DFT results

r2SCAN+rVV10 run on AgAu3Cr2Ni2 (#69) finished: net magnetic moment = 1.06 μB/atom
DFT (LDA) run on Fe2TiZn (#123), on the lattice of TiFe2Cd (remark: doubtful) finished: net magnetic moment = 0.73 μB/atom
revTPSS run on manganese selenate (MnSeO4) (#63) finished: net magnetic moment = 0.83 μB/atom
AM05 run on Co2Ni2PbU (#44) finished: net magnetic moment = 0.00 μB/atom
DFT-r2SCAN run on FeNi3 (#139), on the lattice of Ni3Al finished: net magnetic moment = 1.28 μB/atom; vs experiment: unstrained FeNi3 (Cu3Au type, Pm-3m): saturation moment per atom 1.2 μB (0 K, ordered state)
DFT-HSE06 run on Ba2RuS6Sr (#87) finished: net magnetic moment = 0.00 μB/atom
DFT-HSE06 run on CaFeIrGe2 (C2) finished: net magnetic moment = 0.60 μB/atom
DFT-r2SCAN run on As3PPu4 (#221) (remark: doubtful: the cells may be in different spin or electronic states, so their differences needn't come from the stated change) finished: net magnetic moment = 2.50 μB/atom
DFT-PBEsol run on mercury chromite (HgCr2O4) (#141), -1% biaxial strain in the (100) plane finished: net magnetic moment = 0.00 μB/atom
DFT (LDA) run on C14H16Cu2N8S4 (#2) finished: net magnetic moment = 0.05 μB/atom
DFT-r2SCAN run on Fe9LaY2 (#166) finished: net magnetic moment = 1.55 μB/atom
DFT-HSE06 run on MnN2Se2 (#164) finished: net magnetic moment = 0.61 μB/atom
DFT-PBEsol run on Co2La2Mg (#65), spins ferromagnetic finished: net magnetic moment = 0.28 μB/atom
vdW-DF run on Co2Ni3Pd2 (#12) finished: net magnetic moment = 0.88 μB/atom
r2SCAN+rVV10 run on manganese ditelluride (MnTe2) (#166), -2.4% biaxial strain in the (0001) plane, other dimensions held finished: net magnetic moment = 1.05 μB/atom
MS-B86bl run on V2Mn3Al (Cmmm) (remark: doubtful) finished: net magnetic moment = 0.66 μB/atom
PBEsol+SOC run on AuBiEu (#194) finished: net magnetic moment = 2.31 μB/atom
DFT (LDA) run on MnRh6Ta (#123) finished: net magnetic moment = 0.33 μB/atom
DFT-r2SCAN run on AgEuFTe (#129), +3% uniaxial strain along [110] finished: net magnetic moment = 1.75 μB/atom
DFT-HSE06 run on Co2GeRuSi2 (#38), -1% uniaxial strain along [001] finished: net magnetic moment = 0.32 μB/atom
WC run on GaMnNi6 (#123) finished: net magnetic moment = 0.64 μB/atom
vdW-DF2 run on Cs3O4Rh (#139) finished: net magnetic moment = 0.25 μB/atom
SOGGA11 run on Co4Ga3V (#123) (remark: doubtful) finished: net magnetic moment = 0.30 μB/atom
rev-vdW-DF2 run on 1T-vanadium ditelluride, spins alternating (0001) planes finished: net magnetic moment = 0.00 μB/atom